DFT results

- Cu2HgSnTe4 (copper mercury tin telluride) in I-42m: r²SCAN+rVV10 number of 3d electrons per copper atom in filled states 9.8, centre of gravity of the occupied Cu 3d states with respect to the Fermi energy -2.46 eV, number of 5d electrons per mercury atom in filled states 10, centre of gravity of the occupied Hg 5d states with respect to the Fermi energy -7.43 eV, number of 5s electrons per tin atom in filled states 1.4, centre of gravity of the occupied Sn 5s states with respect to the Fermi energy -8.37 eV